Computed values

amorphous InGaZnO_x (In/Ga/Zn molar ratio 2/1/3), Ga atom (neighbours O at 1.81, 1.82, 1.87 and 1.90 Å; nearest metal Zn at 2.80 Å), defect-free quenched configuration #5 | HSE06 ΔSCF on r2SCAN geometries (remark: not checked against measurements; a learned potential made the glass) | Ga 2p chemical shift in binding energy, referenced to the average of all Ga sites in the defect-free film 0.19 eV
amorphous InGaZnO_x (In/Ga/Zn molar ratio 1/4/1), Ga atom (neighbours O at 1.83, 1.85, 1.85, 2.01 and 2.17 Å; nearest metal Ga at 2.93 Å), defect-free quenched configuration #7 | r2SCAN ΔSCF (remark: not checked against measurements; a learned potential made the glass) | Ga 2p chemical shift in binding energy, referenced to the average of all Ga sites in the defect-free film -0.14 eV
amorphous InGaZnO_x (In/Ga/Zn molar ratio 4/1/1), Ga atom (with a share of the trapped electrons; neighbours O at 1.85, 1.86 and 1.94 Å; nearest metal In at 2.70 Å; 1.84 Å from the defect) at an O vacancy holding one H (charge -1; as H on metal; the missing O was bonded to 2 In, 1 Ga and 1 Zn; nearest metals In at 1.7 Å, Ga at 1.8 Å, Zn at 2.3 Å, In at 2.5 Å and Zn at 3.8 Å) | LAK ΔSCF on r2SCAN geometries (remark: not checked against measurements; a learned potential made the glass; metals trap two of the electrons, and in HSE06 such forms are almost never as stable as charge +1; without the cell's charged background, about 0.2 eV higher per unit of positive charge) | Ga 2p chemical shift in binding energy, referenced to the average of all Ga sites in the defect-free film -0.34 eV
amorphous In-Ga-O with In:Ga = 1:5, Ga atom (neighbours O at 1.86, 1.86 and 1.87 Å; H at 1.55 Å; nearest metal Ga at 3.23 Å; 1.55 Å from the defect) at an O vacancy holding one H (charge +1; as H on metal; the missing O was bonded to 1 In and 2 Ga; nearest metals Ga at 1.7 Å, In at 2.2 Å, Ga at 2.8 Å, Ga at 3.0 Å and Ga at 3.3 Å) | LAK ΔSCF on r2SCAN geometries (remark: not checked against measurements; a learned potential made the glass; includes a lasting rearrangement of the glass; without the cell's charged background, about 0.2 eV higher per unit of positive charge) | Ga 2p chemical shift in binding energy, referenced to the average of all Ga sites in the defect-free film -0.51 eV
amorphous InGaZnO_x (In/Ga/Zn molar ratio 5/1/3), Ga atom (neighbours O at 1.84, 1.89, 1.93 and 2.20 Å; H at 1.63 Å; nearest metal Zn at 2.89 Å; 1.63 Å from the defect) at an O vacancy holding two H (charge 0; as two H on metals; the missing O was bonded to 2 In, 1 Ga and 1 Zn; nearest metals Zn at 2.1 Å, Ga at 2.1 Å, In at 2.2 Å, In at 2.3 Å and In at 3.4 Å) | HSE06 ΔSCF on r2SCAN geometries (remark: not checked against measurements; a learned potential made the glass) | Ga 2p chemical shift in binding energy, referenced to the average of all Ga sites in the defect-free film -0.32 eV
amorphous In-Ga-O with In:Ga = 2:1, Ga atom (with a share of the trapped electrons; neighbours O at 1.88, 1.94 and 1.95 Å; nearest metal In at 2.73 Å; 1.62 Å from the defect) at an O vacancy holding one H (charge -1; as H on metal; the missing O was bonded to 2 In and 1 Ga; nearest metals Ga at 1.6 Å, In at 1.9 Å, In at 2.4 Å, In at 3.1 Å and Ga at 3.1 Å) | LAK ΔSCF on r2SCAN geometries (remark: not checked against measurements; a learned potential made the glass; metals trap two of the electrons, and in HSE06 such forms are almost never as stable as charge +1; without the cell's charged background, about 0.2 eV higher per unit of positive charge) | Ga 2p chemical shift in binding energy, referenced to the average of all Ga sites in the defect-free film -0.54 eV
amorphous Ga-Zn oxide (Ga:Zn = 1:1), Ga atom (with a share of the trapped electrons; neighbours O at 1.86, 1.87 and 1.92 Å; nearest metal Ga at 2.63 Å; 1.62 Å from the defect) at an O vacancy (charge 0; the missing O was bonded to 2 Ga and 1 Zn; nearest metals Ga at 1.5 Å, Ga at 1.6 Å, Zn at 2.3 Å, Zn at 3.3 Å and Ga at 3.6 Å) | HSE06 ΔSCF on r2SCAN geometries (remark: not checked against measurements; a learned potential made the glass) | Ga 2p chemical shift in binding energy, referenced to the average of all Ga sites in the defect-free film -0.36 eV
amorphous In-Ga oxide (In:Ga = 1:2), Ga atom (neighbours O at 1.75, 1.79 and 1.82 Å; nearest metal Ga at 2.84 Å; 2.15 Å from the defect) at an O vacancy (charge +2; the missing O was bonded to 2 Ga; nearest metals Ga at 2.2 Å, Ga at 2.7 Å, Ga at 2.9 Å, In at 3.4 Å and In at 3.5 Å) | r2SCAN ΔSCF (remark: not checked against measurements; a learned potential made the glass; without the cell's charged background, about 0.2 eV higher per unit of positive charge) | Ga 2p chemical shift in binding energy, referenced to the average of all Ga sites in the defect-free film 1.04 eV
monoclinic gallium oxide, N_O–Ti_Ga pair, charge 0, on the O site with 3 Ga at 1.84 to 1.94 Å and the Ga site with 6 O at 1.94 to 2.07 Å, atom: Ga with 1 N at 1.85 Å and 3 O at 1.85 to 1.88 Å, 1.9 Å from the defect | r2SCAN ΔSCF (remark: such values missed their lab check, which had only other elements) | Ga 2p XPS chemical shift vs. the equivalent site in the defect-free crystal -0.39 eV | Ga 2p core-level shift with respect to the site-averaged pristine bulk value -0.35 eV | initial-state component of the gallium 2p XPS chemical shift, referenced to the same crystallographic site in the defect-free host -0.19 eV | final-state relaxation contribution to the Ga 2p BE shift from the perfect-lattice value at the same site -0.20 eV
amorphous InGaZnO_x (In/Ga/Zn molar ratio 1/3/2), Ga atom (neighbours O at 1.89, 1.95, 2.01 and 2.14 Å; H at 1.58 Å; nearest metal Ga at 2.81 Å; 1.58 Å from the defect) at an O vacancy with one H 3.6 Å away (charge -1; as H on metal; the missing O was bonded to 1 Ga and 3 Zn; the metals nearest to the vacant site are Zn at 1.2 Å, Ga at 1.6 Å, Zn at 2.4 Å, Ga at 3.0 Å and Ga at 3.5 Å) | r2SCAN ΔSCF (remark: not checked against measurements; a learned potential made the glass; metals trap two of the electrons, and in HSE06 such forms are almost never as stable as charge +1; without the cell's charged background, about 0.2 eV higher per unit of positive charge) | Ga 2p chemical shift in binding energy, referenced to the average of all Ga sites in the defect-free film -0.07 eV
amorphous InGaZnO_x (In/Ga/Zn molar ratio 3/2/1), Ga atom (neighbours O at 1.83, 1.85, 1.87 and 1.90 Å; nearest metal In at 3.11 Å; 2.25 Å from the defect) at interstitial H (charge +1; as a hydroxyl; nearest metals Ga at 2.2 Å, Ga at 2.4 Å, Zn at 2.5 Å, In at 3.0 Å and In at 3.0 Å) | r2SCAN ΔSCF (remark: not checked against measurements; a learned potential made the glass; without the cell's charged background, about 0.2 eV higher per unit of positive charge) | Ga 2p chemical shift in binding energy, referenced to the average of all Ga sites in the defect-free film 0.64 eV
pseudomorphic AlAs on GaAs(001), Ga atom (bonded to 4 As at 2.46 Å; 7.8 Å into the GaAs from the interface) in a stack | r2SCAN ΔSCF on HSE06 geometries (remark: atoms' shifts narrowly missed their lab check; one small model of the interface) | Ga 2p CLS vs. mean BE inside GaAs 0.00 eV
SiO2/GaN system (polar GaN orientations), Ga atom (bonded to 2 N at 1.86 to 1.88 Å and 1 O at 1.91 Å; 1.8 Å from the defect's centre; 1.0 Å into the GaN from the interface at the Ga face (0001) of GaN) at an N vacancy (charge +3; 1.3 Å into the GaN from the interface at the Ga face (0001) of GaN) in a stack | PBEsol ΔSCF on HSE06 geometries (remark: atoms' shifts narrowly missed their lab check; one small model of the interface; includes a wider rearrangement of the stack; atoms move off their sites; a final state kept from drawing electrons into an empty level; not converged with the cell's size) | Ga 2p binding energy shift with respect to the same atom without the defect 1.66 eV | initial-state Ga 2p binding energy shift relative to the same atom in the defect-free structure 1.78 eV
amorphous In-Ga-O with In:Ga = 1:1, Ga atom (neighbours O at 1.85, 1.85 and 1.92 Å; H at 1.54 Å; nearest metal In at 3.04 Å; 1.54 Å from the defect) at interstitial H (charge -1; as H on metal; nearest metals Ga at 1.5 Å, Ga at 2.6 Å, Ga at 2.9 Å, In at 2.9 Å and Ga at 3.0 Å) | LAK ΔSCF on r2SCAN geometries (remark: not checked against measurements; a learned potential made the glass; usually not the lowest form at this charge; includes a lasting rearrangement of the glass; without the cell's charged background, about 0.2 eV higher per unit of positive charge) | Ga 2p chemical shift in binding energy, referenced to the average of all Ga sites in the defect-free film -0.46 eV
amorphous Ga-Zn-O with Ga:Zn = 5:1, Ga atom (with a share of the trapped electrons; neighbours O at 1.90, 1.96 and 1.99 Å; nearest metal Zn at 2.60 Å; 1.54 Å from the defect) at an O vacancy (charge 0; the missing O was bonded to 1 Ga and 2 Zn; nearest metals Ga at 1.5 Å, Zn at 1.6 Å, Zn at 2.5 Å, Ga at 3.2 Å and Ga at 3.5 Å) | r2SCAN ΔSCF (remark: not checked against measurements; a learned potential made the glass) | Ga 2p chemical shift in binding energy, referenced to the average of all Ga sites in the defect-free film -0.63 eV
amorphous Ga-Zn-O with Ga:Zn = 2:1, Ga atom (neighbours O at 1.84, 1.85 and 1.88 Å; H at 1.54 Å; nearest metal Zn at 3.11 Å; 1.54 Å from the defect) at interstitial H (charge -1; as H on metal; nearest metals Ga at 1.5 Å, Ga at 2.6 Å, Ga at 2.8 Å, Ga at 3.1 Å and Zn at 3.1 Å) | LAK ΔSCF on r2SCAN geometries (remark: not checked against measurements; a learned potential made the glass; usually not the lowest form at this charge; includes a lasting rearrangement of the glass; without the cell's charged background, about 0.2 eV higher per unit of positive charge) | Ga 2p chemical shift in binding energy, referenced to the average of all Ga sites in the defect-free film -0.37 eV
GaP (gallium phosphide), Mg_Ga–V_P pair, charge +2, atom: Ga with 3 P at 2.29 to 2.30 Å, 2.9 Å from the defect | HSE06 ΔSCF on r2SCAN geometries (remark: such values missed their lab check, which had only other elements; one k-point can split like atoms by about 0.3 eV) | Ga 2p core-level shift relative to the perfect crystal 1.26 eV
monoclinic zirconia, F_O–Ga_Zr pair, charge -2, on the O site with 3 Zr at 2.05 to 2.16 Å, atom: Ga with 5 O at 2.05 to 2.62 Å and 1 F at 2.34 Å, part of the defect | PBEsol ΔSCF on r2SCAN geometries (remark: such values missed their lab check, which had only other elements) | Ga 2p core-level binding energy shift relative to substitutional Ga on the Zr site in charge state -1 -1.95 eV
amorphous InGaZnO_x (In/Ga/Zn molar ratio 10/1/1), Ga atom (with a share of the trapped electrons; neighbours O at 1.84, 1.88 and 1.91 Å; nearest metal In at 2.86 Å; 1.61 Å from the defect) at an O vacancy with one H 2.7 Å away (charge -1; as H on metal; the missing O was bonded to 3 In; the metals nearest to the vacant site are Ga at 1.6 Å, In at 2.1 Å, In at 2.1 Å, In at 2.2 Å and In at 3.9 Å) | LAK ΔSCF on r2SCAN geometries (remark: not checked against measurements; a learned potential made the glass; it may ionize in a larger cell; metals trap two of the electrons, and in HSE06 such forms are almost never as stable as charge +1; without the cell's charged background, about 0.2 eV higher per unit of positive charge) | Ga 2p chemical shift in binding energy, referenced to the average of all Ga sites in the defect-free film -0.40 eV
epitaxial Al0.25Ga0.75N constrained to the in-plane lattice of its GaN(0001) substrate, Ga atom (bonded to 3 N at 1.86 to 1.87 Å; 2.4 Å from the defect's centre; 4.3 Å into the GaN from the interface at the N face (000-1) of GaN) at an N vacancy (charge +3; 3.6 Å into the GaN from the interface at the N face (000-1) of GaN) in a stack | PBEsol ΔSCF on HSE06 geometries (remark: atoms' shifts narrowly missed their lab check; one small model of the interface; the alloy is an ordered stand-in; a final state kept from drawing electrons into an empty level) | Ga 2p binding energy shift with respect to the same atom without the defect 1.70 eV | initial-state Ga 2p binding energy shift relative to the same atom in the defect-free structure 1.92 eV | ΔE_B^final(Ga 2p), screening term only, vs. the same atom without the defect -0.22 eV
a-HfO2/a-InGaZn4O7 stack, Ga atom (bonded to 3 O at 1.92 to 1.99 Å and 1 Hf at 3.13 Å; 1.5 Å from the defect's centre; 0.5 Å into the amorphous InGaZn4O7 from the interface) at an O vacancy (charge 0; 0.6 Å into the amorphous InGaZn4O7 from the interface) in a stack | r2SCAN ΔSCF on HSE06 geometries (remark: atoms' shifts narrowly missed their lab check; one small model of the interface) | ΔE_B(Ga 2p) referenced to the average line position inside the a-InGaZn4O7 layer without the defect -0.97 eV
wurtzite GaN [P63mc], Li on Ga's site next to a vacancy of N, charge -1, atom: Ga with 3 N at 1.96 to 1.97 Å, 1.9 Å from the defect | r2SCAN ΔSCF (remark: such values missed their lab check, which had only other elements) | Ga 2p core-level shift relative to the perfect crystal -0.15 eV | initial-state component of the gallium 2p XPS chemical shift, referenced to the defect-free host 0.21 eV | core-hole screening component of the gallium 2p XPS chemical shift vs. the defect-free crystal -0.36 eV
amorphous InGaZnO_x (In/Ga/Zn molar ratio 3/1/1), Ga atom (neighbours O at 1.88, 1.93, 1.95, 1.95 and 1.98 Å; nearest metal Zn at 2.90 Å; 2.38 Å from the defect) at interstitial H (charge +1; as a hydroxyl; nearest metals Ga at 2.4 Å, In at 2.6 Å, Ga at 2.6 Å, In at 2.9 Å and In at 2.9 Å) | LAK ΔSCF on r2SCAN geometries (remark: not checked against measurements; a learned potential made the glass; without the cell's charged background, about 0.2 eV higher per unit of positive charge) | Ga 2p chemical shift in binding energy, referenced to the average of all Ga sites in the defect-free film 0.09 eV
amorphous InGaZnO_x (In/Ga/Zn molar ratio 2/3/1), Ga atom (neighbours O at 1.82, 1.91 and 1.92 Å; H at 1.61 Å; nearest metal Ga at 2.87 Å; 1.62 Å from the defect) at an O vacancy holding one H (charge +1; as H on metal; the missing O was bonded to 2 Ga and 1 Zn; nearest metals Ga at 1.7 Å, Ga at 1.7 Å, Zn at 2.6 Å, Ga at 3.5 Å and Zn at 3.5 Å) | LAK ΔSCF on r2SCAN geometries (remark: not checked against measurements; a learned potential made the glass; includes a lasting rearrangement of the glass; without the cell's charged background, about 0.2 eV higher per unit of positive charge) | Ga 2p chemical shift in binding energy, referenced to the average of all Ga sites in the defect-free film 0.25 eV
amorphous InGaZnO_x (In/Ga/Zn molar ratio 1/1/2), Ga atom (neighbours O at 1.82, 1.83, 1.84 and 1.98 Å; nearest metal Ga at 2.78 Å; 1.79 Å from the defect) at an O vacancy (charge +2; the missing O was bonded to 1 In and 2 Ga; nearest metals Ga at 1.8 Å, In at 2.4 Å, Ga at 2.7 Å, Ga at 3.2 Å and In at 3.6 Å) | LAK ΔSCF on r2SCAN geometries (remark: not checked against measurements; a learned potential made the glass; without the cell's charged background, about 0.2 eV higher per unit of positive charge) | Ga 2p chemical shift in binding energy, referenced to the average of all Ga sites in the defect-free film 0.62 eV
amorphous In-Ga-O with In:Ga = 3:1, Ga atom (neighbours O at 1.84, 1.89, 1.96 and 2.04 Å; H at 1.69 Å; nearest metal In at 3.15 Å; 1.69 Å from the defect) at interstitial H (charge -1; as H on metal; nearest metals Ga at 1.7 Å, In at 2.0 Å, Ga at 2.6 Å, In at 3.6 Å and Ga at 3.7 Å) | r2SCAN ΔSCF (remark: not checked against measurements; a learned potential made the glass; usually not the lowest form at this charge; without the cell's charged background, about 0.2 eV higher per unit of positive charge) | Ga 2p chemical shift in binding energy, referenced to the average of all Ga sites in the defect-free film -0.35 eV
4H-silicon carbide [P63mc], complex of Ga at the Si position and vanadium at the Si position, 4H polytype, charge 0, on the Si site with 4 C at 1.89 to 1.90 Å and the Si site with 4 C at 1.88 to 1.89 Å, atom: Ga with 4 C at 1.98 to 2.05 Å, part of the defect | PBEsol ΔSCF on r2SCAN geometries (remark: such values missed their lab check, which had only other elements) | Ga 2p core-level binding energy shift relative to substitutional Ga on the Si site in charge state -1 0.58 eV
amorphous InGaZnO_x (In/Ga/Zn molar ratio 1/2/1), Ga atom (neighbours O at 1.83, 1.84 and 1.85 Å; H at 1.65 Å; nearest metal Zn at 3.05 Å; 1.65 Å from the defect) at an O vacancy holding one H (charge -1; as H on metal; the missing O was bonded to 1 In and 2 Ga; nearest metals Ga at 1.9 Å, Ga at 1.9 Å, Zn at 3.0 Å, Ga at 3.1 Å and Ga at 3.2 Å) | r2SCAN ΔSCF (remark: not checked against measurements; a learned potential made the glass; it may ionize in a larger cell; metals trap two of the electrons, and in HSE06 such forms are almost never as stable as charge +1; includes a lasting rearrangement of the glass; without the cell's charged background, about 0.2 eV higher per unit of positive charge) | Ga 2p chemical shift in binding energy, referenced to the average of all Ga sites in the defect-free film -0.20 eV
GaSb (gallium antimonide), Sc_Ga, charge 0, atom: Ga with 4 Sb at 2.64 to 2.66 Å, 4.4 Å from the defect | HSE06 ΔSCF on r2SCAN geometries (remark: such values missed their lab check, which had only other elements; one k-point can split like atoms by about 0.3 eV) | Ga 2p core-level shift relative to the perfect crystal 0.01 eV
Si3N4/Al0.25Ga0.75N system (polar Al0.25Ga0.75N orientations), Ga atom (bonded to 3 N at 1.85 to 1.99 Å; 1.9 Å from the defect's centre; 1.4 Å into the Al0.25Ga0.75N from the interface at the N face (000-1) of Al0.25Ga0.75N) at an N vacancy (charge +1; 0.8 Å into the Al0.25Ga0.75N from the interface at the N face (000-1) of Al0.25Ga0.75N) in a stack | HSE06 ΔSCF (remark: atoms' shifts narrowly missed their lab check; one small model of the interface) | E_B(Ga 2p) − ⟨E_B⟩(Ga 2p inside defect-free Al0.25Ga0.75N) 0.57 eV
a-Al2O3/a-InGaZnO4 stack, Ga atom (bonded to 4 O at 1.79 to 1.88 Å; 3.1 Å from the defect's centre; 0.3 Å into the amorphous InGaZnO4 from the interface) at an O vacancy with added H (charge +3; 2.1 Å into the amorphous InGaZnO4 from the interface) in a stack | r2SCAN ΔSCF on HSE06 geometries (remark: atoms' shifts narrowly missed their lab check; one small model of the interface; includes a wider rearrangement of the stack; an unsure alignment; atoms move off their sites; the passivant doesn't stay bonded at the defect) | ΔE_B(Ga 2p) referenced to the average line position inside the a-InGaZnO4 layer without the defect 0.45 eV
a-HfO2/a-In3GaZn2O8 stack, Ga atom (bonded to 3 O at 1.85 to 1.97 Å and 1 Zn at 2.48 Å; 1.4 Å from the defect's centre; 1.1 Å into the amorphous In3GaZn2O8 from the interface) at an O vacancy (charge 0; 0.5 Å into the amorphous In3GaZn2O8 from the interface) in a stack | r2SCAN ΔSCF on HSE06 geometries (remark: atoms' shifts narrowly missed their lab check; one small model of the interface) | Ga 2p binding energy shift with respect to the same atom without the defect -0.28 eV